First-principles data

formula & space group & system & functional & remark & result \\
\hline
NiPt$_2$Ru$_3$ & P3m1 & - & SevenNet-l3i5 (machine-learned potential) & - & lowest optical phonon at the zone centre (negative if imaginary) 45.78 cm⁻¹ \\
KAsN2 & Fd-3m & - & PET-OMAD-S (machine-learned potential) & - & lowest optical phonon at the zone centre (negative if imaginary) -315.9 cm⁻¹ \\
MgGaInO$_4$ & R3m & - & PBEsol & - & lowest optical phonon at the zone centre (negative if imaginary) 98.00 cm⁻¹; mean electronic relative permittivity 4.013; long-wavelength refractive index (mean over directions) 2.003; birefringence (extraordinary less ordinary index) -0.054 \\
InN & - & +2.25% biaxial strain in the (0001) plane, other dimensions held & LDA & - & lowest optical phonon at the zone centre (negative if imaginary) 88.96 cm⁻¹ \\
Ni$_3$MnS$_4$ & P-43m & - & GAM & - & lowest optical phonon at the zone centre (negative if imaginary) 122.8 cm⁻¹ \\
AuPdLa$_2$O$_6$ & R-3 & - & SevenNet-l3i5 (machine-learned potential) & - & lowest optical phonon at the zone centre (negative if imaginary) 95.02 cm⁻¹ \\
Ga$_2$Ni$_2$Sr & P4/nmm & - & HSE06 & - & lowest optical phonon at the zone centre (negative if imaginary) 54.98 cm⁻¹ \\
AlAg$_6$Li & P4/mmm & - & PBEsol & - & lowest optical phonon at the zone centre (negative if imaginary) 33.15 cm⁻¹ \\
C$_{50}$H$_{60}$N$_4$S$_2$ & P-1 & at 2 GPa & PET-OMat-S+D3(BJ) (machine-learned potential) & - & lowest optical phonon at the zone centre (negative if imaginary) -30.71 cm⁻¹ \\
H$_4$GeNBr$_3$ & R3 & - & rev-vdW-DF2 & doubtful: it relaxed to a cell whose proportions differ from the given one's by over 8% & lowest optical phonon at the zone centre (negative if imaginary) 46.22 cm⁻¹; onset of strong absorption (10 per μm) 2.018 eV; reflectance at 589 nm 25.11 %; refractive index at 589 nm 2.846; extinction coefficient at 589 nm 0.639; refractive index at 193 nm 1.748 \\
Cu$_5$Pd$_4$ & Immm & - & r2SCAN & - & lowest optical phonon at the zone centre (negative if imaginary) 21.31 cm⁻¹ \\
Au$_2$Lu & P6/mmm & +1.2% uniaxial strain along [0001] & vdW-DF-cx & - & lowest optical phonon at the zone centre (negative if imaginary) 50.18 cm⁻¹ \\
Ni$_2$Pt$_3$Co$_2$ & R3m & - & MACE-MPA-0 (machine-learned potential) & - & lowest optical phonon at the zone centre (negative if imaginary) 38.45 cm⁻¹ \\
Au$_5$Hf$_3$ & P4/mmm & - & SevenNet-0 (machine-learned potential) & - & lowest optical phonon at the zone centre (negative if imaginary) 24.41 cm⁻¹ \\
Cu$_3$AgCo$_3$ & I4mm & - & PET-OMat-S (machine-learned potential) & - & lowest optical phonon at the zone centre (negative if imaginary) 66.98 cm⁻¹ \\
CsPF$_4$ & C2 & - & PET-MAD-S 1.6 (machine-learned potential) & - & lowest optical phonon at the zone centre (negative if imaginary) 62.50 cm⁻¹ \\